With DFT (LDA), we obtain for V₃In (P4/mmm) an electronic density of states near the Fermi level (within about 0.4 eV) of 0.775 states/eV per atom.
With DFT-PBEsol, we obtain for YScSe₂ (Cm) an electronic density of states near the Fermi level (within about 0.4 eV) of 0.447 states/eV per atom.
With DFT (LDA), we obtain for Sc3Hf2AlRh6 (Immm) (-3.6% biaxial strain in the (010) plane, other dimensions held) an electronic density of states near the Fermi level (within about 0.4 eV) of 0.596 states/eV per atom.
Calculations on WTiMo₂Te₈ (Pmm2) with vdW-DF-cx (remark: doubtful: the cell's symmetry or starting geometry may have kept it from a lower structure) yield an electronic density of states near the Fermi level (within about 0.4 eV) of 0.489 states/eV per atom.
Calculations on Mo₆RuAlC₄ (P6̄m2) with DFT-PBEsol yield an electronic density of states near the Fermi level (within about 0.4 eV) of 0.647 states/eV per atom, a G_VRH of 130.2 GPa, an E_Hill of 336.5 GPa, a C11 of 453.4 GPa, a C12 of 169.8 GPa and a C13 of 184.4 GPa.
Calculations on ScCo₃B₂ (P6/mmm) with DFT-r2SCAN yield an electronic density of states near the Fermi level (within about 0.4 eV) of 0.559 states/eV per atom and a maximum zone-centre phonon frequency ω_max of the modelled cell of 721.0 cm-1.
Calculations on NbPtPd₄ (P2/m) with DFT-PBEsol yield an electronic density of states near the Fermi level (within about 0.4 eV) of 0.705 states/eV per atom.
With r²SCAN+SOC, we obtain for LiPd2Ni9 (P-3m1) an electronic density of states near the Fermi level (within about 0.4 eV) of 0.900 states/eV per atom, a maximum local spin moment of 0.751 μ_B and a max. abs. orbital moment on a single atom of 0.050 μ_B.
With DFT-r2SCAN, we obtain for AgCu₂AsSe₄ (Pmn2₁) (on the lattice of AgCu2AsS4) an electronic density of states near the Fermi level (within about 0.4 eV) of 0.570 states/eV per atom.
With rVV10, we obtain for ordered GeS₀.₂₅Se₁.₇₅ (P3m1) (on the lattice of Sn4SSe7) an electronic density of states near the Fermi level (within about 0.4 eV) of 0.553 states/eV per atom.
Calculations on PdPt₃Al₈ (Pm3̄m) with SCAN+rVV10 (remark: doubtful) yield an electronic density of states near the Fermi level (within about 0.4 eV) of 0.318 states/eV per atom.
With mBEEF, we obtain for Hf2Si (I4/mcm) (remark: doubtful) an electronic density of states near the Fermi level (within about 0.4 eV) of 0.396 states/eV per atom.
With DFT-r2SCAN, we obtain for Lu₆Pb₃O₂ (I4/mmm) an electronic density of states near the Fermi level (within about 0.4 eV) of 0.449 states/eV per atom.
Calculations on Au4Al (I4/m) with DFT-HSE06 yield an electronic density of states near the Fermi level (within about 0.4 eV) of 0.248 states/eV per atom.
With DFT-HSE06, we obtain for CuAu₂BiSe₄ (I4̄2m) an electronic density of states near the Fermi level (within about 0.4 eV) of 0.446 states/eV per atom.
Calculations on Ti₃SiN₂ (P6₃/mmc) (on the lattice of Ti3GeN2) with DFT-HSE06 yield an electronic density of states near the Fermi level (within about 0.4 eV) of 0.314 states/eV per atom.
With DFT-r2SCAN, we obtain for Mg₄CoPt₃Sb₄ (P4̄3m) an electronic density of states near the Fermi level (within about 0.4 eV) of 0.475 states/eV per atom, a maximum zone-centre phonon frequency ω_max of the modelled cell of 272.7 cm-1 and an E_mix (ref. MgCoSb and MgPtSb, both F4̄3m) of -13.34 meV per atom.
Calculations on MgYAg₂ (P4/mmm) with OFR2 yield an electronic density of states near the Fermi level (within about 0.4 eV) of 0.583 states/eV per atom.
Calculations on ZrTa₂Rh₉ (P3̄m1) with BEEF-vdW yield an electronic density of states near the Fermi level (within about 0.4 eV) of 0.756 states/eV per atom.
Calculations on Zr₃Ti₆CN₂ (C2/m) (+2.4% biaxial strain in the (001) plane) with r²SCAN+SOC yield an electronic density of states near the Fermi level (within about 0.4 eV) of 0.670 states/eV per atom, an elastic strain energy of 15.35 meV per atom and an average in-plane normal stress (+ tensile, − compressive) of 6.393 GPa.
With HSE12s, we obtain for Y₆PO₁₂ (R3̄) an electronic density of states near the Fermi level (within about 0.4 eV) of 0.365 states/eV per atom.
With rSCAN, we obtain for Cu2CdSnSeSTe2 (Cm) an electronic density of states near the Fermi level (within about 0.4 eV) of 0.107 states/eV per atom.
With vdW-DF2, we obtain for TaNb2N3 (P31m) an electronic density of states near the Fermi level (within about 0.4 eV) of 0.378 states/eV per atom.
Calculations on WTiSe3Te (P3m1) (-4.5% biaxial strain in the (0001) plane) with r²SCAN+D3(BJ) yield an electronic density of states near the Fermi level (within about 0.4 eV) of 0.369 states/eV per atom, an elastic strain energy of 46.35 meV per atom and an average in-plane normal stress (+ tensile, − compressive) of -7.508 GPa.